Simulation summary

crystal; case; theory; remark; quadrupole interaction constant eQV_zz/h for zirconium-91 [MHz]; η_EFG; atomic spin population (Voronoi partitioning) [electrons]; spin-up minus spin-down s occupation in the atom's PAW sphere [electrons]; site-projected net spin of p character (PAW sphere) [electrons]; N_d↑ − N_d↓ in the atom's PAW sphere [electrons]
baddeleyite (zirconium(IV) oxide); carbon-aluminum pair (CO–AlZr), charge 0, spin 1/2, on the O site with 3 Zr at a mean 2.09 Å, about C1 symmetry, nucleus: Zr with 7 O at 2.03 to 2.34 Å, 3.31 Å from the atom with the most spin; HSE06; this charge is never the stable one; 29.6; 0.65; 0.012; 0.002; 0.001; 0.009